When Bi<sub>2</sub>TaYO<sub>8</sub> in No. 65 is calculated with HSE06, the calculated energy gap is 0.00 eV.
We ran MACE-MPA-0 (machine-learned potential) on Fe<sub>5</sub>VTa<sub>4</sub> in No. 123 (remark: without LO-TO splitting) and found that its highest phonon wavenumber at q = 0 (without LO–TO splitting) is 248 cm⁻¹.
When Zn<sub>7</sub>CaO<sub>8</sub> in No. 156 is calculated with HSE06 (remark: doubtful: it includes the strain energy of another functional's geometry), the ΔH<sub>f</sub> is -1.71 eV per atom.
We ran r2SCAN on PbCuNi<sub>2</sub> in No. 225 and found that its crystallographic density D<sub>x</sub> is 11.74 g/cm³, its average nearest-neighbor distance ⟨d<sub>NN</sub>⟩ is 2.612 angstrom, its a is 6.033 angstrom and its average nearest-neighbor distance at the 8-coordinate Pb site is 2.612 angstrom.
We ran PBEsol on Mn<sub>2</sub>Cu<sub>2</sub>NiO<sub>6</sub> in No. 146 and found that its maximum local spin moment is 2.692 Bohr magnetons.
We ran MACE-MPA-0 (machine-learned potential) on Mg<sub>3</sub>GeO in No. 221 and found that its polycrystalline longitudinal sound velocity is 6.402 km s⁻¹, its transverse wave speed c<sub>T</sub> in a polycrystalline solid is 3.672 km s⁻¹ and its Debye temperature (elastic) is 486.3 K.
We ran SOGGA11 on VMo<sub>3</sub>S<sub>8</sub> in No. 187 (remark: doubtful: the run may have ended in a false, metastable or unconverged electronic or spin state) and found that its magnetic moment per atom is 0.00 μB per atom.
When In<sub>2</sub>Sc<sub>3</sub>YN<sub>6</sub> in No. 38 is calculated with HSE06, the calculated energy gap is 1.83 eV.